Y3CuGa3Sn2 (P-62m) / r2SCAN meta-GGA / density of states at the Fermi level 0.34 per eV per atom